First-principles data

YBi3O2S4 in Cm / DFT (LDA) (remark: doubtful: it includes the strain energy of another functional's geometry) / enthalpy of formation: -1.30 eV/atom